Simulation summary

| Formula | Symmetry | Functional | Shortest distance from Ni to another atom [Å] |
|---|---|---|---|
| Co3Ni | P2/m, no. 10 | PBEsol | 2.429 |